Calculated properties

the reaction Al(N(CH3)2)* → Al* + N(CH3)2* on Mo(321) by harmonic transition-state theory on optB88-vdW//rev-vdW-DF2 (remark: the same calculation in rev-vdW-DF2 missed its lab check on barriers) -> log10(k_1/s⁻¹), forward step, T = 200 °C 8.0, log10(k_1/s⁻¹), forward step, T = 300 °C 8.9, log10(k_1/s⁻¹), forward step, T = 400 °C 9.5, log10 k_b (s⁻¹ per site, unit coverages) at 300 °C 4.6
Ir(CH2CHCHCH2) adsorbate on Ir(211) by r²SCAN+rVV10//rev-vdW-DF2 (remark: the same calculation in rev-vdW-DF2 missed its lab check) -> E_form (ref. Ir(s), CH4(g), H2(g)) 2.08 eV
phenol adsorbed on amorphous SiO2 with 4.1 OH per nm², molecularly adsorbed at 0.69 per nm² by ωB97M-V//r²SCAN+rVV10 (remark: the same calculation in r2SCAN+rVV10 missed its lab check; one small patch, and a learned potential made the glass; the surface is metastable, as it has a lower form) -> E_ad (negative values indicate attraction to the surface) -1.15 eV
amorphous phase of In-Ga-Zn-O with 1:1:2 cation stoichiometry, In atom (neighbours O at 2.15, 2.20, 2.20, 2.21, 2.22 and 2.54 Å; nearest metal Zn at 3.08 Å), defect-free, melt-quenched sample 6 by HSE06 ΔSCF on r²SCAN geometries (remark: not checked against measurements; a learned potential made the glass) -> E_B(In 3d) − ⟨E_B(In 3d, defect-free film)⟩ 0.17 eV
gas-phase reaction Ta3F15 → 3 TaF5 by ωB97M(2)//PBE0-D3(BJ) (remark: not checked against measurements) -> ΔH_diss(298 K) 221.6 kJ mol⁻¹
amorphous phase of In-Ga-Zn-O with 3:1:2 cation stoichiometry, O atom (bonded to 3 In and 1 Zn; 3.92 Å from the defect) at interstitial H (charge +1; as a hydroxyl; nearest metals Zn at 2.3 Å, Zn at 2.5 Å, Zn at 2.5 Å, In at 2.6 Å and In at 2.7 Å) by r2SCAN meta-GGA (remark: such values missed their lab check; a learned potential made the glass) -> ¹⁷O QCC (C_Q) 2.29 MHz, asymmetry η_Q of the quadrupole coupling tensor 0.49
hcp Ru(0001) with an ordered adlayer of one H atom per primitive surface cell, primitive surface cell by PBEsol + Boltzmann transport (remark: the same calculation in r2SCAN missed its lab check; the layer's order was imposed; the layer has no moiré or disorder to scatter from) -> fraction of drift momentum lost in surface scattering, 1 - p (0 if specular) 0.018, Δρ·d per surface, thick-film limit 0.13 μΩ cm nm
amorphous phase of In-Ga-Zn-O with 1:2:1 cation stoichiometry, O atom (bonded to 2 In, 1 Ga and 1 Zn; 3.25 Å from the defect) at interstitial H (charge -1; as a hydroxyl; nearest metals Ga at 2.5 Å, Ga at 2.6 Å, Ga at 2.6 Å, In at 2.7 Å and Ga at 3.4 Å) by r2SCAN meta-GGA (remark: not checked against measurements; a learned potential made the glass; metals trap two of the electrons, and in HSE06 such forms are almost never as stable as charge +1; includes a lasting rearrangement of the glass; without the cell's charged background, about 0.2 eV higher per unit of positive charge; with the core hole its sign may differ) -> initial-state O 1s core-level binding energy shift relative to the O average in the defect-free film 0.25 eV, O 1s binding energy shift in the initial-state approximation, relative to the same atom without the defect 0.00 eV